DFT results

ordered Sr0.5Ca0.5LaPt4 (space group C2/m); DFT-HSE06; volume: 22.8 Å³ per atom
Sn2Ge2STe2Se (space group Pm); DFT-r2SCAN; hole mass (harmonic mean over directions): 0.539 m_e
Mg2Cd2ZnTe5 (space group I-4m2); DFT-HSE06; calculated smallest direct gap: 2.173 eV
NaH3N3C3O3Cl (space group R3m), -2.25% biaxial strain in the (0001) plane, other dimensions held; DFT-r2SCAN; mean distance to the nearest neighbour: 1.274 Å; shortest distance from N to its first shell of neighbours: 1.028 Å; longest distance from N to its first shell of neighbours: 1.028 Å